{"formula": "ordered In0.25Ga0.5Al0.25Sb", "sg": "Amm2", "case": "under biaxial strain of -2% in the (100) plane", "xc": "HSE06", "cell volume per atom [Å^3/atom]": 29.7}